Calculated properties

[RPBE at r²SCAN's lattice] polar orthorhombic HfO2 [Pca2_1], vacancy–carbon defect pair (V_O–C_O), net charge -2, oxygen site of coordination number 4, defect symmetry C1: average C–Hf bond length over 4 bonds to the defect C = 2.108 Å